the reaction Al(CH3CH(CH2)CH3)* → Al* + CH3CH(CH2)CH3* on Al/Rh-terminated RhAl(110) / optB88-vdW//rev-vdW-DF2 (remark: the same calculation in rev-vdW-DF2 missed its lab check) / activation energy from the adsorbed reactant: 1.41 eV
dissociation of adsorbed HCN into adsorbed CN and H on Ru(10-11) / optB88-vdW//rev-vdW-DF2 (remark: the same calculation in rev-vdW-DF2 missed its lab check) / activation energy from the adsorbed reactant: 0.56 eV / transition-state energy relative to the gas-phase reactant: -1.74 eV
the reaction (Cp)* → CHCHCHCHCH* on Co/Si-terminated CoSi(100) / rev-vdW-DF2 (remark: this method missed its lab check; the barrier may be too low, as DFT didn't follow the whole path) / activation energy from the adsorbed reactant: 1.07 eV
cleavage of bromine from surface-bound SiBrCH3, with SiCH3 and Br both staying adsorbed, on TaSi2(10-12) terminated by silicon / r2SCAN+rVV10//rev-vdW-DF2 (remark: the same calculation in rev-vdW-DF2 missed its lab check) / activation energy from the adsorbed reactant: 0.18 eV
reaction PhMe* → cyclo[C(CH2)CHCHCHCHCH]* + H* on Mo(110) / r2SCAN+rVV10//rev-vdW-DF2 (remark: the same calculation in rev-vdW-DF2 missed its lab check) / activation energy from the adsorbed reactant: 0.23 eV / transition-state energy relative to the gas-phase reactant: -2.64 eV
reaction CH2C(C)CH* → CH2CC* + CH* on Al-terminated RuAl(100) precovered with 1.9 tmm per nm², 1.07 nm² cell, tmm: trimethylenemethane / optB88-vdW//rev-vdW-DF2 (remark: the same calculation in rev-vdW-DF2 missed its lab check on clean surfaces' barriers; the barrier may be far too high, as the path may not begin at the reactant's lowest pose) / activation energy from the adsorbed reactant: 1.46 eV / reverse activation barrier from the separately adsorbed products: 1.28 eV / ΔΔE_TS (covered − clean, each vs. gas phase): 0.09 eV
the reaction CH3C(O)CHC(CH2)O* → CH3C(O)CHC(CH)O* + H* on Si-terminated CoSi2(111) / r2SCAN+rVV10//rev-vdW-DF2 (remark: the same calculation in rev-vdW-DF2 missed its lab check; the surface itself rearranges) / activation energy from the adsorbed reactant: 0.92 eV
the reaction AlH(CH3)2I* → AlH(CH3)I* + CH3* on Al-terminated θ-CuAl2(001) / RPBE//rev-vdW-DF2 / activation energy from the adsorbed reactant: 0.73 eV